Calculated properties

Compound & Symmetry & System & Functional & Remark & Binding energy (positive if they attract) (Al_Hf(-1) + F_i(-1) → Al_Hf–F_i(-2)) [eV] \\
\hline
monoclinic HfO2 & P2_1/c, #14 & complex formed by an interstitial fluorine atom and an aluminum substitutional on hafnium & DFT-r2SCAN & Al_Hf–F_i can rearrange into a lower defect; F_i can rearrange into a lower defect & 0.09 \\